First-principles data

Crystal, Space group, Case, Method, Remark, Result, experiment
In3GaSe4, P3m1, -1.6% uniaxial strain along [11-20], r2SCAN+D3(BJ), -, directional harmonic mean hole mass ⟨1/mh*⟩⁻¹ 0.253 m_0; strain-induced change in total energy 1.552 meV per atom; axial stress under uniaxial loading (tensile positive) -1.103 GPa, -
C₁₁H₁₂FIN₄O₃, P1, -, rVV10, -, directional harmonic mean hole mass ⟨1/mh*⟩⁻¹ 2.318 m_0, -
silicon dioxide, P2₁/c, -, PBEsol, doubtful, directional harmonic mean hole mass ⟨1/mh*⟩⁻¹ 2.809 m_0, -
Sr₂SiGeH₁₂, R3̄m, -, GLLB-SC, -, directional harmonic mean hole mass ⟨1/mh*⟩⁻¹ 1.054 m_0, -
Rb₃NbSe₃Te, Cmc2₁, "Cm site ordering, fraction of unlike pairs = 40%", r2SCAN, -, directional harmonic mean hole mass ⟨1/mh*⟩⁻¹ 1.300 m_0; total-energy difference E − E(ordered R3m) 0.150 meV per atom, -
RbAlS2, C2/c, -, r2SCAN, -, directional harmonic mean hole mass ⟨1/mh*⟩⁻¹ 1.677 m_0; median ħω of optical transitions 7.829 eV; ΔE relative to Immm -19.14 meV per atom, -
C₁₀H₂₄P₂O₄, C2/m, -, r2SCAN+D4, -, directional harmonic mean hole mass ⟨1/mh*⟩⁻¹ 2.731 m_0, -
bismuth orthoniobate, Cmc2₁, -1% uniaxial strain parallel to [010], PBEsol, -, directional harmonic mean hole mass ⟨1/mh*⟩⁻¹ 1.461 m_0; strain-induced change in total energy 0.619 meV per atom; axial stress under uniaxial loading (tensile positive) -1.083 GPa, -
Ga₂TeSe₄, I4/m, -, PBEsol, -, directional harmonic mean hole mass ⟨1/mh*⟩⁻¹ 0.914 m_0, -
Cs₄CdZnSn₂, C2/m, -, SG4, -, directional harmonic mean hole mass ⟨1/mh*⟩⁻¹ 0.591 m_0; Hill shear modulus 4.90 GPa; E_Hill 12.93 GPa; ν_VRH 0.318; isotropic aggregate VP 2.011 km/s, -
Mg₂MoO₅, Cmcm, pressure: 10 GPa, TASK, -, directional harmonic mean hole mass ⟨1/mh*⟩⁻¹ 1.611 m_0, -
InAl₃As₂P₂, P3m1, -1.5% uniaxial strain parallel to [112̄0], PBEsol, -, directional harmonic mean hole mass ⟨1/mh*⟩⁻¹ 0.301 m_0; strain-induced change in total energy 1.756 meV per atom; axial stress under uniaxial loading (tensile positive) -1.600 GPa, -
NaHSe, P4/nmm, -, r2SCAN+D4, -, directional harmonic mean hole mass ⟨1/mh*⟩⁻¹ 1.145 m_0, -
Mg₃HgTi₄N₈, P1, -, r2SCAN, -, directional harmonic mean hole mass ⟨1/mh*⟩⁻¹ 0.764 m_0, -
CaVAsO₆, P312, -, LDA, doubtful, directional harmonic mean hole mass ⟨1/mh*⟩⁻¹ 4.228 m_0, -
Rb₂TaNbO₆, Imm2, at the lattice parameters of K₂TaNbO₆, mBEEF, doubtful, directional harmonic mean hole mass ⟨1/mh*⟩⁻¹ 1.508 m_0, -
wurtzite magnesium telluride, P6₃mc, -1.5% uniaxial strain parallel to [112̄0], r2SCAN, -, directional harmonic mean hole mass ⟨1/mh*⟩⁻¹ 0.610 m_0; strain-induced change in total energy 0.908 meV per atom; axial stress under uniaxial loading (tensile positive) -0.574 GPa, -
Li₂Bi₂O₂SSe, P4mm, -, LDA, doubtful, directional harmonic mean hole mass ⟨1/mh*⟩⁻¹ 0.770 m_0, -
RbMg₄As₃, P4/mmm, at the lattice parameters of RbMg₄Sb₃, PBEsol+D3(BJ), -, directional harmonic mean hole mass ⟨1/mh*⟩⁻¹ 0.760 m_0, -
In₃IrO₆, R3̄, -, r2SCAN, doubtful: the gap is so narrow that the bands may be inverted, directional harmonic mean hole mass ⟨1/mh*⟩⁻¹ 2.062 m_0, -
trigonal elemental selenium, P3₁21, -, PBEsol, -, directional harmonic mean hole mass ⟨1/mh*⟩⁻¹ 0.513 m_0, "hole mass = 1.4 m_e (trigonal, density-of-states)"
C9H7N3, P-1, -, LDA, doubtful, directional harmonic mean hole mass ⟨1/mh*⟩⁻¹ 4.495 m_0, -
In₂Al₄As₃P₃, P3m1, +0.75% (0001) biaxial strain, optPBE-vdW, -, directional harmonic mean hole mass ⟨1/mh*⟩⁻¹ 0.254 m_0, -
Rb₂CdPb, Cmcm, -, r2SCAN, doubtful: the gap is so narrow that the bands may be inverted, directional harmonic mean hole mass ⟨1/mh*⟩⁻¹ 0.846 m_0, -
PbSnZnSe₃, P3m1, -, TASK, -, directional harmonic mean hole mass ⟨1/mh*⟩⁻¹ 0.646 m_0, -
C₆H₉InF₃NO, P2₁/c, -, r2SCAN+D3(BJ), doubtful, directional harmonic mean hole mass ⟨1/mh*⟩⁻¹ 7.121 m_0, -
guanajuatite (bismuth triselenide), -, "(001) biaxial strain, ε∥ = +1.5%, ε⊥ = 0", PBEsol, doubtful, directional harmonic mean hole mass ⟨1/mh*⟩⁻¹ 0.333 m_0, unstrained Bi2Se3 (R-3m): hole mass = 0.125 m_e
MgAl2Se4, Ama2, -, MS-PBEl, -, directional harmonic mean hole mass ⟨1/mh*⟩⁻¹ 0.887 m_0, -
SbOBr, P4/nmm, -, optB88-vdW, -, directional harmonic mean hole mass ⟨1/mh*⟩⁻¹ 0.815 m_0, -
SrMg₂P₂O₈, P3̄, -, mBJ, doubtful, directional harmonic mean hole mass ⟨1/mh*⟩⁻¹ 5.834 m_0, -
tetrabromomethane, I4̄2m, -, LDA+SOC, doubtful, directional harmonic mean hole mass ⟨1/mh*⟩⁻¹ 4.732 m_0, -
C₈H₁₈N₂Te₄, C2/m, +1.5% (100) biaxial strain, rVV10, -, directional harmonic mean hole mass ⟨1/mh*⟩⁻¹ 1.235 m_0; strain-induced change in total energy 0.250 meV per atom; half-trace of the in-plane stress tensor (compression negative) 0.218 GPa, -